Computed values

BEEF-vdW predicts that a neutral Sn vacancy (next to 6 In and 6 Sn) in In4Sn5 (I4/mmm) (27-atom cell) has a density of states within about 0.4 eV of the Fermi level of 0.493 states/eV per atom.